Within DFT-LDA, tetragonal Fe₃CoMnNi (space group P4mm, no. 99) (remark: doubtful) is found to have a net moment of 0.5 μB/atom.
Within GGA-PBEsol, cubic Sr₂FeTeO₆ (space group Fm3̄m, no. 225) is found to have a net moment of 0.4 μB/atom.
Be2Ti (space group Fd-3m) (at 9 GPa) was studied in PW91, where its net moment equals 0.4 μB/atom.
monoclinic BaBi₂Cr₂O₇ (space group C2, no. 5) was studied in r2SCAN meta-GGA, where its net moment equals 0.0 μB/atom.
Within rev-vdW-DF2, tetragonal ZnFeSe₂ (space group P4̄m2, no. 115) (remark: not the ground state) is found to have a net moment of 1.0 μB/atom.
Mn3Co6Ga2Sn (space group P-3m1) was studied in RPBE, where its net moment equals 1.1 μB/atom.
monoclinic Zn₂Cr₃FeO₈ (space group C2/m, no. 12) was studied in r2SCAN meta-GGA, where its net moment equals 0.1 μB/atom.
Within GGA-PBE, hexagonal ReMn₉Ru₃B (space group P6₃/mmc, no. 194) is found to have a net moment of 1.9 μB/atom.
Co (space group Fm-3m) was studied in revPBE, where its net moment equals 1.7 μB/atom. Measurements on it find a saturation moment per atom of 1.745 μB (cubic, 0 K, absolute saturation).
Within WC, tetragonal Fe₂Co₃ (space group I4/mmm, no. 139) is found to have a net moment of 2.0 μB/atom.
Within PBE+U, rhombohedral silver chromium disulfide (AgCrS₂) (space group R3m, no. 160) ((0001) in-plane biaxial strain of +1%) is found to have a net moment of 0.8 μB/atom.
Within GGA-PBE, tetragonal La₂Co₂AlAs (space group P4mm, no. 99) (+1.5% (001) biaxial strain, out-of-plane dimension fixed) is found to have a net moment of 0.2 μB/atom.
tetragonal CdMnSb₂ (space group P4/nmm, no. 129) was studied in PBE+D2, where its net moment equals 0.0 μB/atom.
Within r2SCAN+rVV10, rhombohedral Mo₂RhCoAl₄ (space group R3̄m, no. 166) (at 12 GPa) (remark: doubtful) is found to have a net moment of 0.5 μB/atom.
Within GGA-PBE, CaFe10Si2 (space group P4/nmm) is found to have a net moment of 1.7 μB/atom.
Within GGA-PBEsol, orthorhombic IrCo₂NiAl₄ (space group Pmm2, no. 25) is found to have a net moment of 0.1 μB/atom.
Within GGA-PBEsol, crednerite CuMnO₂ (strained +5.4% in shear between [001] and [010]) (remark: not the ground state) is found to have a net moment of 1.0 μB/atom.
RhCo (space group P63/mmc) was studied in GGA-PBEsol, where its net moment equals 1.1 μB/atom.
Within DFT-LDA, hexagonal ReSeTe (space group P6̄m2, no. 187) is found to have a net moment of 0.0 μB/atom.
A nanosheet of vanadium disulfide (VS₂) was studied in GGA-PBE, where its net moment equals 0.3 μB/atom.
Within GGA-PBEsol, R-phase bismuth ferrite (+3% (0001) biaxial strain, out-of-plane dimension fixed) is found to have a net moment of 0.0 μB/atom. In the lab, BiFeO3 (perovskite) shows a saturation moment per atom of 0.01 μB (in a saturating field, 5 K, weak ferromagnetism of canted antiferromagnet, epitaxial film, SQUID magnetometry).
Within r2SCAN meta-GGA, LiNiRuO4 (space group P21) is found to have a net moment of 0.0 μB/atom.
tetragonal Co₃Pt₂Ni₃ (space group P4̄m2, no. 115) was studied in DFT-LDA, where its net moment equals 0.9 μB/atom.
Within GGA-PBEsol, cubic NbCo (space group Pm3̄m, no. 221) (uniaxial strain ε = +0.5% along [111]) is found to have a net moment of 0.0 μB/atom.